1. cubic ordered Mg2Sn0.75Ge0.25 [Pm-3m, no. 221], 119Sn Mössbauer spectrum: DFT (r2SCAN) δIS (Sn, rel. to CaSnO3 or SnO2) 1.70 mm/s, quadrupolar splitting for Sn 0.23 mm/s, electric field gradient Vzz at Sn -2.81 ×10²¹ V/m², quadrupole asymmetry parameter for tin 0.00
2. Sc4Ru2ZnSn [R-3m], 119Sn Mössbauer spectrum: DFT (r2SCAN) δIS (Sn, rel. to CaSnO3 or SnO2) 1.73 mm/s, quadrupolar splitting for Sn -0.05 mm/s, electric field gradient Vzz at Sn 0.58 ×10²¹ V/m², quadrupole asymmetry parameter for tin 0.00
3. orthorhombic LaSnGe [Cmcm, no. 63], 119Sn Mössbauer spectrum: DFT (r2SCAN) δIS (Sn, rel. to CaSnO3 or SnO2) 2.40 mm/s, quadrupolar splitting for Sn 0.81 mm/s, electric field gradient Vzz at Sn -9.78 ×10²¹ V/m², quadrupole asymmetry parameter for tin 0.10
4. cubic MgNiPdSn [F-43m, no. 216], 119Sn Mössbauer spectrum: DFT (r2SCAN) δIS (Sn, rel. to CaSnO3 or SnO2) 1.35 mm/s, quadrupolar splitting for Sn 0.00 mm/s
5. Cu2MnSnSe2S2 [C2], 119Sn Mössbauer spectrum: DFT (r2SCAN) δIS (Sn, rel. to CaSnO3 or SnO2) 1.78 mm/s, quadrupolar splitting for Sn 0.15 mm/s, electric field gradient Vzz at Sn -1.66 ×10²¹ V/m², quadrupole asymmetry parameter for tin 0.81
6. trigonal SrSnWO6 [P-31c, no. 163], 119Sn Mössbauer spectrum: DFT (r2SCAN) δIS (Sn, rel. to CaSnO3 or SnO2) 0.14 mm/s, quadrupolar splitting for Sn -0.19 mm/s, electric field gradient Vzz at Sn 2.26 ×10²¹ V/m², quadrupole asymmetry parameter for tin 0.00
7. monoclinic CrSnSe3 [P21/m, no. 11], 119Sn Mössbauer spectrum: r2SCAN+rVV10 δIS (Sn, rel. to CaSnO3 or SnO2) 2.53 mm/s, quadrupolar splitting for Sn 0.39 mm/s, electric field gradient Vzz at Sn -4.48 ×10²¹ V/m², quadrupole asymmetry parameter for tin 0.57
8. orthorhombic ordered IrSn0.5Ge0.5 [Pmmn, no. 59], 119Sn Mössbauer spectrum: DFT (r2SCAN) δIS (Sn, rel. to CaSnO3 or SnO2) 1.57 mm/s, quadrupolar splitting for Sn -0.75 mm/s, electric field gradient Vzz at Sn 7.90 ×10²¹ V/m², quadrupole asymmetry parameter for tin 0.95
9. orthorhombic Rh2SnAs [Pmn21, no. 31], 119Sn Mössbauer spectrum: DFT (r2SCAN) δIS (Sn, rel. to CaSnO3 or SnO2) 1.71 mm/s, quadrupolar splitting for Sn 1.15 mm/s, electric field gradient Vzz at Sn -12.1 ×10²¹ V/m², quadrupole asymmetry parameter for tin 0.97
10. FeSnOS [P4/nmm], 119Sn Mössbauer spectrum: DFT (r2SCAN) δIS (Sn, rel. to CaSnO3 or SnO2) 3.53 mm/s, quadrupolar splitting for Sn 1.02 mm/s, electric field gradient Vzz at Sn -12.3 ×10²¹ V/m², quadrupole asymmetry parameter for tin 0.01
11. orthorhombic K4Cd2PbSn [Amm2, no. 38], 119Sn Mössbauer spectrum: DFT (r2SCAN) δIS (Sn, rel. to CaSnO3 or SnO2) 2.07 mm/s, quadrupolar splitting for Sn 0.46 mm/s, electric field gradient Vzz at Sn -5.06 ×10²¹ V/m², quadrupole asymmetry parameter for tin 0.75
12. monoclinic Pt8Cu2Sn [C2/m, no. 12], 119Sn Mössbauer spectrum: DFT (r2SCAN) δIS (Sn, rel. to CaSnO3 or SnO2) 1.11 mm/s, quadrupolar splitting for Sn -0.40 mm/s, electric field gradient Vzz at Sn 4.44 ×10²¹ V/m², quadrupole asymmetry parameter for tin 0.74
13. Hf4SnSb7 [Pm], 119Sn Mössbauer spectrum: DFT (r2SCAN) δIS (Sn, rel. to CaSnO3 or SnO2) 2.06 mm/s, quadrupolar splitting for Sn 2.25 mm/s, electric field gradient Vzz at Sn -27.1 ×10²¹ V/m², quadrupole asymmetry parameter for tin 0.02
14. tetragonal Sr2Ir4Ga3Sn [P-4m2, no. 115], 119Sn Mössbauer spectrum: DFT (r2SCAN) δIS (Sn, rel. to CaSnO3 or SnO2) 1.64 mm/s, quadrupolar splitting for Sn 0.44 mm/s, electric field gradient Vzz at Sn -5.31 ×10²¹ V/m², quadrupole asymmetry parameter for tin 0.00
15. tetragonal SrAg4Sn2 [P42/mnm, no. 136], 119Sn Mössbauer spectrum: DFT (r2SCAN) δIS (Sn, rel. to CaSnO3 or SnO2) 1.98 mm/s, quadrupolar splitting for Sn 0.83 mm/s, electric field gradient Vzz at Sn -9.21 ×10²¹ V/m², quadrupole asymmetry parameter for tin 0.75
16. orthorhombic SrSnOSe [Pnma, no. 62], 119Sn Mössbauer spectrum: r2SCAN+rVV10 δIS (Sn, rel. to CaSnO3 or SnO2) 2.78 mm/s, quadrupolar splitting for Sn 2.27 mm/s, electric field gradient Vzz at Sn -27.4 ×10²¹ V/m², quadrupole asymmetry parameter for tin 0.09
17. PrRhSn [P-62m], 119Sn Mössbauer spectrum: DFT (r2SCAN) δIS (Sn, rel. to CaSnO3 or SnO2) 1.76 mm/s, quadrupolar splitting for Sn 0.77 mm/s, electric field gradient Vzz at Sn -8.45 ×10²¹ V/m², quadrupole asymmetry parameter for tin 0.79
18. monoclinic Pd4CuSn [C2/m, no. 12], 119Sn Mössbauer spectrum: DFT (r2SCAN) δIS (Sn, rel. to CaSnO3 or SnO2) 1.42 mm/s, quadrupolar splitting for Sn 0.48 mm/s, electric field gradient Vzz at Sn -5.13 ×10²¹ V/m², quadrupole asymmetry parameter for tin 0.87
19. monoclinic KBiSnS3 [P21/m, no. 11], 119Sn Mössbauer spectrum: r2SCAN+rVV10 δIS (Sn, rel. to CaSnO3 or SnO2) 3.13 mm/s, quadrupolar splitting for Sn 1.31 mm/s, electric field gradient Vzz at Sn -15.7 ×10²¹ V/m², quadrupole asymmetry parameter for tin 0.22
20. tetragonal La6SnBi [P4/mmm, no. 123], 119Sn Mössbauer spectrum: DFT (r2SCAN) δIS (Sn, rel. to CaSnO3 or SnO2) 1.76 mm/s, quadrupolar splitting for Sn 0.02 mm/s, electric field gradient Vzz at Sn -0.191 ×10²¹ V/m², quadrupole asymmetry parameter for tin 0.00
21. rhombohedral Na3Pu3SnSe8 [R-3m, no. 166], 119Sn Mössbauer spectrum: r2SCAN+rVV10 δIS (Sn, rel. to CaSnO3 or SnO2) 1.84 mm/s, quadrupolar splitting for Sn 0.17 mm/s, electric field gradient Vzz at Sn -2.08 ×10²¹ V/m², quadrupole asymmetry parameter for tin 0.00
22. tetragonal BaNi2SnSb [P4/nmm, no. 129], 119Sn Mössbauer spectrum: DFT (r2SCAN) δIS (Sn, rel. to CaSnO3 or SnO2) 1.87 mm/s, quadrupolar splitting for Sn 1.19 mm/s, electric field gradient Vzz at Sn -14.4 ×10²¹ V/m², quadrupole asymmetry parameter for tin 0.00
23. hexagonal BaCaPd4Sn2 [P-6m2, no. 187], 119Sn Mössbauer spectrum: DFT (r2SCAN) δIS (Sn, rel. to CaSnO3 or SnO2) 1.66 mm/s, quadrupolar splitting for Sn -1.41 mm/s, electric field gradient Vzz at Sn 17.0 ×10²¹ V/m², quadrupole asymmetry parameter for tin 0.00
24. hexagonal Sc3Cu4Sn2 [P-62m, no. 189], 119Sn Mössbauer spectrum: DFT (r2SCAN) δIS (Sn, rel. to CaSnO3 or SnO2) 1.79 mm/s, quadrupolar splitting for Sn 1.11 mm/s, electric field gradient Vzz at Sn -13.4 ×10²¹ V/m², quadrupole asymmetry parameter for tin 0.00
25. orthorhombic BaSnS3 [Cmcm, no. 63], 119Sn Mössbauer spectrum: r2SCAN+rVV10 δIS (Sn, rel. to CaSnO3 or SnO2) 1.17 mm/s, quadrupolar splitting for Sn -0.17 mm/s, electric field gradient Vzz at Sn 1.95 ×10²¹ V/m², quadrupole asymmetry parameter for tin 0.50
26. orthorhombic La3Al2Sn2 [Immm, no. 71], 119Sn Mössbauer spectrum: DFT (r2SCAN) δIS (Sn, rel. to CaSnO3 or SnO2) 1.81 mm/s, quadrupolar splitting for Sn 0.57 mm/s, electric field gradient Vzz at Sn -6.90 ×10²¹ V/m², quadrupole asymmetry parameter for tin 0.02
27. orthorhombic VGaSn [Pnma, no. 62], 119Sn Mössbauer spectrum: DFT (r2SCAN) δIS (Sn, rel. to CaSnO3 or SnO2) 2.10 mm/s, quadrupolar splitting for Sn 1.98 mm/s, electric field gradient Vzz at Sn -23.1 ×10²¹ V/m²
28. tetragonal GaSn2Bi [P4/mmm, no. 123], 119Sn Mössbauer spectrum: r2SCAN+rVV10 δIS (Sn, rel. to CaSnO3 or SnO2) 2.96 mm/s, quadrupolar splitting for Sn -0.26 mm/s, electric field gradient Vzz at Sn 2.81 ×10²¹ V/m², quadrupole asymmetry parameter for tin 0.87
29. orthorhombic CaMgPtSn [Amm2, no. 38], 119Sn Mössbauer spectrum: DFT (r2SCAN) δIS (Sn, rel. to CaSnO3 or SnO2) 1.77 mm/s, quadrupolar splitting for Sn 0.60 mm/s, electric field gradient Vzz at Sn -7.16 ×10²¹ V/m², quadrupole asymmetry parameter for tin 0.19
30. cubic Cu3Sn [Pm-3m, no. 221], 119Sn Mössbauer spectrum: DFT (r2SCAN) δIS (Sn, rel. to CaSnO3 or SnO2) 1.58 mm/s, quadrupolar splitting for Sn 0.00 mm/s
31. tetragonal Sr2Pt3Ga4Sn [P-4m2, no. 115], 119Sn Mössbauer spectrum: DFT (r2SCAN) δIS (Sn, rel. to CaSnO3 or SnO2) 1.91 mm/s, quadrupolar splitting for Sn 1.20 mm/s, electric field gradient Vzz at Sn -14.4 ×10²¹ V/m², quadrupole asymmetry parameter for tin 0.00
32. rhombohedral CdMn2SnO6 [R3, no. 146], 119Sn Mössbauer spectrum: DFT (r2SCAN) δIS (Sn, rel. to CaSnO3 or SnO2) 0.29 mm/s, quadrupolar splitting for Sn -0.43 mm/s, electric field gradient Vzz at Sn 5.17 ×10²¹ V/m², quadrupole asymmetry parameter for tin 0.00